Pt₇CrN₁₆ (R-3) was studied in HSE06, where its calculated band gap equals 0.00 eV.